DFT results

When AuAg$_{3}$In in R3m, rhombohedral (-1.5% (0001) biaxial strain) is calculated with GGA-PBEsol (remark: doubtful), the E$_{strain}$ is 4.356 meV/atom. When FeNi$_{5}$ in P$\bar{3}$m1, trigonal ([0001] axis strained uniaxially by +2.4%) is calculated with EAM (force field), the E$_{strain}$ is 5.463 meV/atom and the uniaxial stress (tension positive) is 6.443 GPa.